| crystal | symmetry | method | result | measured |
|---|---|---|---|---|
| N4NaTaW | Pnma | r²SCAN | crystal density 8.19 g/cc; formation energy ΔE_cp relative to the most competing phases -12 meV per atom; atomization energy per atom 6.02 eV per atom | - |
| MgSO3·5H2O | P1 | r²SCAN+rVV10 | crystal density 2.00 g/cc; formation energy ΔE_cp relative to the most competing phases 38 meV per atom; atomization energy per atom 3.87 eV per atom | - |
| Ga6Mn2P | P4/mmm | r²SCAN | crystal density 5.94 g/cc; formation energy ΔE_cp relative to the most competing phases 209 meV per atom; atomization energy per atom 3.02 eV per atom; Fermi-level density of states 0.25 per eV per atom | - |
| Cr3Ni3Pd | I4mm | r²SCAN | crystal density 8.43 g/cc; formation energy ΔE_cp relative to the most competing phases 39 meV per atom; atomization energy per atom 4.08 eV per atom; Fermi-level density of states 0.85 per eV per atom | - |
| BaLa3As3S | Cmcm | r²SCAN | crystal density 5.52 g/cc; formation energy ΔE_cp relative to the most competing phases 52 meV per atom; atomization energy per atom 5.11 eV per atom | - |
| FeO4Sb | I41md | r²SCAN+U | crystal density 6.03 g/cc; formation energy ΔE_cp relative to the most competing phases -80 meV per atom | FeO4Sb (rutile, P42/mnm): density = 6 g/cm³ (powder) |
| MoO5Sr2 | Pnma | r²SCAN | crystal density 5.37 g/cc; formation energy ΔE_cp relative to the most competing phases 11 meV per atom; atomization energy per atom 5.75 eV per atom | - |
| HfIn2O5 | P21/c | r²SCAN | crystal density 8.09 g/cc; formation energy ΔE_cp relative to the most competing phases 66 meV per atom; atomization energy per atom 5.69 eV per atom | - |